First-principles data

Compound, System, Method, Remark, Result
clean W(110), "reaction [C8H20NSi]* + HfCp(NMe2)3 → NMe2* + [C8H20NSi]Hf(C5H5)(NMe2)2* (HfCp(NMe2)3 = (cyclopentadienyl)tris(dimethylamido)hafnium) at a full inhibitor layer of butyl(dimethylamino)dimethylsilane (bound by SiMe2(nBu)(NMe2) → SiC8H20N* + ½ H2; 2.0 per nm²), less one molecule per cell,, at a gas pressure of 10 Pa, in a 1.48 nm² simulation cell", transition-state theory on optB88-vdW//r2SCAN+rVV10, not checked against measurements; with estimated vibrations, "base-10 logarithm of the per-site net rate in s⁻¹ at 150 °C, assuming no competing reactions -20.6; base-10 logarithm of the per-site net rate in s⁻¹ at 250 °C, assuming no competing reactions -18.0; base-10 logarithm of the per-site net rate in s⁻¹ at 350 °C, assuming no competing reactions -16.3"
clean Ru(0001), "reaction Ru(PhEt)(Et-chd) → Ru(PhEt)* + Et-chd* (Ru(PhEt)(Et-chd) = (1-ethyl-1,4-cyclohexadiene)(ethylbenzene)ruthenium) at a full inhibitor layer of 3-hexyne (bound by hexyne → C6H9* + ½ H2; 3.2 per nm²), at a gas pressure of 10 Pa, in a 1.57 nm² simulation cell", transition-state theory on optB88-vdW//r2SCAN+rVV10, "not checked against measurements; a structure isn't fully relaxed; from a constrained structure, not a true saddle; its electronic state is in doubt; the final products' energy is unknown; the inhibitors move aside, over an unknown barrier; with estimated vibrations", "base-10 logarithm of the per-site net rate in s⁻¹ at 150 °C, assuming no competing reactions -84.5; base-10 logarithm of the per-site net rate in s⁻¹ at 250 °C, assuming no competing reactions -68.4; base-10 logarithm of the per-site net rate in s⁻¹ at 350 °C, assuming no competing reactions -57.5"
amorphous Si3N4 with 4.3 NH2 and 4.3 NH per nm², "reaction Mo(CO)6 → Mo(CO)5* + CO at a full inhibitor layer of 2,2,6,6-tetramethyl-3,5-heptanedione (enol) (bound by Hthd + NH2* → C11H19O2* + NH3; 1.7 per nm²), 1.16 nm² cell, gas at 10 Pa", transition-state theory on rev-vdW-DF2//r2SCAN+rVV10, "not checked against measurements; from a constrained structure, not a true saddle; its edge-sharing tetrahedra may be unusually reactive; one patch of a glass that a learned potential made; the final products' energy is unknown; the slab has a lower form; with estimated vibrations", "base-10 logarithm of the per-site net rate in s⁻¹ at 150 °C, assuming no competing reactions -65.0; base-10 logarithm of the per-site net rate in s⁻¹ at 250 °C, assuming no competing reactions -52.7; base-10 logarithm of the per-site net rate in s⁻¹ at 350 °C, assuming no competing reactions -44.2"
amorphous Al2O3 with 7.2 OH per nm², "reaction O-H* + Si(nPr)Cl3 → O-Si(nPr)Cl2* + HCl (Si(nPr)Cl3 = trichloro(propyl)silane), 1.11 nm² cell, gas at 10 Pa", transition-state theory on rev-vdW-DF2//r2SCAN+rVV10, this method missed its lab check on sticking probabilities; includes a surface proton's move; one patch of a glass that a learned potential made; other bonds change too; the slab has a lower form, "base-10 logarithm of the per-site net rate in s⁻¹ at 150 °C, assuming no competing reactions 3.7; base-10 logarithm of the per-site net rate in s⁻¹ at 250 °C, assuming no competing reactions 2.7; base-10 logarithm of the per-site net rate in s⁻¹ at 350 °C, assuming no competing reactions 1.9; base-10 logarithm of the per-site net rate in s⁻¹ at 450 °C, assuming no competing reactions 1.4"
"methylated amorphous SiO2 (a model of SiOCH), with 2.8 Si-CH3 and 1.4 OH per nm²", "reaction O-[C3H9Si]* + SiH2(NEt2)2 → O-SiH2(NEt2)* + [C3H9Si]NEt2 (SiH2(NEt2)2 = bis(diethylamino)silane) at a full inhibitor layer of (dimethylamino)trimethylsilane (bound by SiMe3(NMe2) + H* → SiC3H9* + C2H7N; 0.7 per nm²), 1.45 nm² cell, gas at 10 Pa", transition-state theory on rev-vdW-DF2//r2SCAN+rVV10, not checked against measurements; an unconfirmed saddle; one patch of a glass that a learned potential made; the slab may have a lower form; with estimated vibrations, "base-10 logarithm of the per-site net rate in s⁻¹ at 150 °C, assuming no competing reactions -18.4; base-10 logarithm of the per-site net rate in s⁻¹ at 250 °C, assuming no competing reactions -15.5; base-10 logarithm of the per-site net rate in s⁻¹ at 350 °C, assuming no competing reactions -13.6"
bare TiN(100) surface, "reaction [C2H3O2]* + WCl5 → Cl* + [C2H3O2]WCl4* at a full inhibitor layer of acetic acid (bound by AcOH → C2H3O2* + ½ H2; 5.6 per nm²), at a gas pressure of 10 Pa, in a 1.78 nm² simulation cell", transition-state theory on rev-vdW-DF2//r2SCAN+rVV10, "not checked against measurements; an unconfirmed saddle; each molecule is taken to wait as the bound ion; in the adsorbed product the ligand only bridges to the surface; the adsorbed precursor is ionized, so this holds only at about one per cell; the product can fall back, so it assumes a further step that takes 1 s; with estimated vibrations", "base-10 logarithm of the per-site net rate in s⁻¹ at 250 °C, assuming no competing reactions -12.2; base-10 logarithm of the per-site net rate in s⁻¹ at 400 °C, assuming no competing reactions -12.8; base-10 logarithm of the per-site net rate in s⁻¹ at 550 °C, assuming no competing reactions -13.2"
amorphous Ta₂O₅ with 4.7 OH/nm², "reaction O-H* + Ru(EtCp)2 → O-Ru(EtCp)* + EtCpH (Ru(EtCp)2 = bis(ethylcyclopentadienyl)ruthenium) at a full inhibitor layer of acetylacetone (enol) (bound by Hacac + OH* → C5H7O2* + H2O; 3.1 per nm²), at a gas pressure of 10 Pa, in a 1.27 nm² simulation cell", transition-state theory on rev-vdW-DF2//r2SCAN+rVV10, not checked against measurements; crowded by its periodic images; no saddle was found; one patch of a glass that a learned potential made; the products lie above the transition state; the slab has a lower form; with estimated vibrations, "base-10 logarithm of the per-site net rate in s⁻¹ at 150 °C, assuming no competing reactions -16.2; base-10 logarithm of the per-site net rate in s⁻¹ at 250 °C, assuming no competing reactions -13.5; base-10 logarithm of the per-site net rate in s⁻¹ at 350 °C, assuming no competing reactions -11.6"
amorphous WO₃ with 4.1 × 10¹⁴ OH/cm² (model of W native oxide), "reaction O-H* + SiMe2(NMe2)2 → O-SiMe2(NMe2)* + HNMe2 (with further changes of bonds; SiMe2(NMe2)2 = bis(dimethylamino)dimethylsilane), at a gas pressure of 10 Pa, in a 1.46 nm² simulation cell", transition-state theory on rev-vdW-DF2//r2SCAN+rVV10, this method missed its lab check on sticking probabilities; a lower path may exist; one patch of a glass that a learned potential made; other bonds change too; the saddle may be that of another motion, "base-10 logarithm of the per-site net rate in s⁻¹ at 150 °C, assuming no competing reactions 4.3; base-10 logarithm of the per-site net rate in s⁻¹ at 250 °C, assuming no competing reactions 4.3; base-10 logarithm of the per-site net rate in s⁻¹ at 350 °C, assuming no competing reactions 4.2; base-10 logarithm of the per-site net rate in s⁻¹ at 450 °C, assuming no competing reactions 3.8"
hydroxylated monoclinic ZrO₂(1̄11) facet bearing 4.5 bridging OH groups per square nanometer, "reaction [C2H5O]* + MoO2Cl2 → Cl* + [C2H5O]MoO2Cl at a full inhibitor layer of ethanol (bound by EtOH + OH* → C2H5O* + H2O; 4.5 per nm²), less one molecule per cell,, at a gas pressure of 10 Pa, in a 1.33 nm² simulation cell", transition-state theory on HSE06-D3(BJ)//r2SCAN+rVV10, not checked against measurements; no saddle was found; the products lie above the transition state; with estimated vibrations, "base-10 logarithm of the per-site net rate in s⁻¹ at 250 °C, assuming no competing reactions 1.2; base-10 logarithm of the per-site net rate in s⁻¹ at 400 °C, assuming no competing reactions 4.1; base-10 logarithm of the per-site net rate in s⁻¹ at 550 °C, assuming no competing reactions 4.1"
amorphous TiO₂ with 4.1 OH/nm², "reaction Ru(tmm)(CO)3 → Ru(tmm)(CO)2* + CO (Ru(tmm)(CO)3 = tricarbonyl(trimethylenemethane)ruthenium) at a full inhibitor layer of ethanol (bound by EtOH + OH* → C2H5O* + H2O; 4.1 per nm²), less one molecule per cell,, at a gas pressure of 10 Pa, in a 1.46 nm² simulation cell", transition-state theory on ωB97M-V//r2SCAN+rVV10, not checked against measurements; an unconfirmed saddle; one patch of a glass that a learned potential made; with estimated vibrations, "base-10 logarithm of the per-site net rate in s⁻¹ at 150 °C, assuming no competing reactions -11.2; base-10 logarithm of the per-site net rate in s⁻¹ at 250 °C, assuming no competing reactions -9.3; base-10 logarithm of the per-site net rate in s⁻¹ at 350 °C, assuming no competing reactions -7.9"
bare Cu(111), "reaction Ru(EtCp)2 → Ru(EtCp)* + EtCp* (Ru(EtCp)2 = bis(ethylcyclopentadienyl)ruthenium) at a full inhibitor layer of benzenethiol (bound by PhSH → C6H5S* + ½ H2; 5.4 per nm²), 1.48 nm² cell, gas at 10 Pa", transition-state theory on r2SCAN+rVV10, "not checked against measurements; a surface atom is drawn up, over an unknown barrier; from a constrained structure, not a true saddle; the final products' energy is unknown; with estimated vibrations", "base-10 logarithm of the per-site net rate in s⁻¹ at 150 °C, assuming no competing reactions -41.5; base-10 logarithm of the per-site net rate in s⁻¹ at 250 °C, assuming no competing reactions -33.7; base-10 logarithm of the per-site net rate in s⁻¹ at 350 °C, assuming no competing reactions -28.4"
amorphous HfO₂ with 6.7 OH/nm², "reaction [C2F3O2]* + HfCl4 → Cl* + [C2F3O2]HfCl3* at a full inhibitor layer of CF3COOH (bound by CF3COOH + OH* → C2O2F3* + H2O; 4.2 per nm²), less one molecule per cell,, at a gas pressure of 10 Pa, in a 1.19 nm² simulation cell", transition-state theory on HSE06-D3(BJ)//r2SCAN+rVV10, "not checked against measurements; an unconfirmed saddle; one patch of a glass that a learned potential made; the product can fall back, so it assumes a further step that takes 1 s; with estimated vibrations", "base-10 logarithm of the per-site net rate in s⁻¹ at 150 °C, assuming no competing reactions -8.3; base-10 logarithm of the per-site net rate in s⁻¹ at 250 °C, assuming no competing reactions -9.5; base-10 logarithm of the per-site net rate in s⁻¹ at 350 °C, assuming no competing reactions -10.2"
amorphous MoO3 with 4.1 OH per nm² (a model of molybdenum's native oxide), "reaction O-H* + MoO2Cl2 → O-MoO2Cl* + HCl at a full inhibitor layer of (dimethylamino)trimethylsilane (bound by SiMe3(NMe2) + H* → SiC3H9* + C2H7N; 2.7 per nm²), less one molecule per cell,, 1.46 nm² cell, gas at 10 Pa", transition-state theory on rev-vdW-DF2//r2SCAN+rVV10, "not checked against measurements; a structure isn't fully relaxed; from a constrained structure, not a true saddle; one patch of a glass that a learned potential made; with estimated vibrations", "base-10 logarithm of the per-site net rate in s⁻¹ at 250 °C, assuming no competing reactions -0.7; base-10 logarithm of the per-site net rate in s⁻¹ at 400 °C, assuming no competing reactions -0.8; base-10 logarithm of the per-site net rate in s⁻¹ at 550 °C, assuming no competing reactions -0.8"
Si(100)-(2×1):H with one H per dimer atom, "reaction Mo(MeCp)(CO)2(NO) → MoC8H7NO3* (in which the surface's Si-Si bond parts; Mo(MeCp)(CO)2(NO) = dicarbonyl(methylcyclopentadienyl)(nitrosyl)molybdenum), at a gas pressure of 10 Pa, in a 1.18 nm² simulation cell", transition-state theory on optB88-vdW//r2SCAN+rVV10, r2SCAN+rVV10 missed its lab check on sticking probabilities; a higher saddle may lie on the way; other bonds change too; with estimated vibrations, "base-10 logarithm of the per-site net rate in s⁻¹ at 150 °C, assuming no competing reactions -22.9; base-10 logarithm of the per-site net rate in s⁻¹ at 250 °C, assuming no competing reactions -18.7; base-10 logarithm of the per-site net rate in s⁻¹ at 350 °C, assuming no competing reactions -15.9; base-10 logarithm of the per-site net rate in s⁻¹ at 450 °C, assuming no competing reactions -13.8"
clean Mo(110), "reaction [C5H14NSi]* + TaCl5 → Cl* + [C5H14NSi]TaCl4* at a full inhibitor layer of (dimethylamino)trimethylsilane (bound by SiMe3(NMe2) → SiC5H14N* + ½ H2; 2.0 per nm²), at a gas pressure of 10 Pa, in a 1.54 nm² simulation cell", transition-state theory on rev-vdW-DF2//r2SCAN+rVV10, not checked against measurements; an upper limit; with estimated vibrations, "base-10 logarithm of the per-site net rate in s⁻¹ at 250 °C, assuming no competing reactions 4.1; base-10 logarithm of the per-site net rate in s⁻¹ at 400 °C, assuming no competing reactions 4.0; base-10 logarithm of the per-site net rate in s⁻¹ at 550 °C, assuming no competing reactions 1.7"
Cu₂O(100) with 5.6 bridging OH/nm² (model of native copper oxide), "reaction O-H* + HfCp(NMe2)3 → O-Hf(C5H5)(NMe2)2* + HNMe2 (HfCp(NMe2)3 = (cyclopentadienyl)tris(dimethylamido)hafnium), at a gas pressure of 10 Pa, in a 1.43 nm² simulation cell", transition-state theory on optB88-vdW//r2SCAN+rVV10, r2SCAN+rVV10 missed its lab check on sticking probabilities, "base-10 logarithm of the per-site net rate in s⁻¹ at 150 °C, assuming no competing reactions 4.1; base-10 logarithm of the per-site net rate in s⁻¹ at 250 °C, assuming no competing reactions 4.1; base-10 logarithm of the per-site net rate in s⁻¹ at 350 °C, assuming no competing reactions 3.7; base-10 logarithm of the per-site net rate in s⁻¹ at 450 °C, assuming no competing reactions 2.8"
amorphous InGaZnO₄ with 6.9 OH/nm², "reaction O-H* + Hf(NMe2)4 → O-Hf(NMe2)3* + HNMe2 (Hf(NMe2)4 = tetrakis(dimethylamido)hafnium) at a full inhibitor layer of (dimethylamino)trimethylsilane (bound by SiMe3(NMe2) + H* → SiC3H9* + C2H7N; 3.4 per nm²), at a gas pressure of 10 Pa, in a 1.16 nm² simulation cell", transition-state theory on optB88-vdW//r2SCAN+rVV10, "not checked against measurements; a surface atom is drawn up, over an unknown barrier; an unconfirmed saddle; one patch of a glass that a learned potential made; the slab has a lower form; with estimated vibrations", "base-10 logarithm of the per-site net rate in s⁻¹ at 150 °C, assuming no competing reactions -26.8; base-10 logarithm of the per-site net rate in s⁻¹ at 250 °C, assuming no competing reactions -22.8; base-10 logarithm of the per-site net rate in s⁻¹ at 350 °C, assuming no competing reactions -20.0"